First-principles data

MgPt5Ag2 [I4/mmm], (100) surface, 9.8 Å film / r²SCAN+SOC / density of states within about 0.2 eV of the Fermi level: 0.715 states/eV per atom
tetragonal ZrTiSi [No. 129], (1 0 0)-oriented surface, slab thickness = 7.5 Å / WC / density of states within about 0.2 eV of the Fermi level: 1.189 states/eV per atom